According to HSE06, orthorhombic K2CrO3 (Cmcm) has a calculated least direct gap of 3.14 eV. At the HSEsol level, orthorhombic BaAl2TeSe3 (Aem2) shows a calculated least direct gap of 3.41 eV and a density of 4.45 g/cm³. According to HSE06, rhombohedral TlInI2 (R-3m) has a calculated least direct gap of 2.02 eV. At the HSE06 level, tetragonal LiYTiO4 (P4/nmm) shows a calculated least direct gap of 4.00 eV. According to r²SCAN+U, trigonal RbMnReCl7 (P3m1) has a calculated least direct gap of 1.71 eV. At the r²SCAN level, tetragonal Si5P4 (I-4) shows a calculated least direct gap of 1.51 eV. At the HSE06 level, trigonal CaZn2P2 (P-3m1) shows a calculated least direct gap of 1.88 eV, a density of 4.01 g/cm³ and an energy above competing phases of -125 meV/atom. At the r²SCAN level, orthorhombic Na3RuH7 (Imm2) shows a calculated least direct gap of 3.02 eV.